DFT results

[HSE12s] Pt2NiSi4 (R-3m): density of states within about 0.2 eV of the Fermi level = 0.267 states/eV per atom
[DFT (PBEsol)] SrCaAg3 (Cmcm): elastic Debye temperature = 196.1 K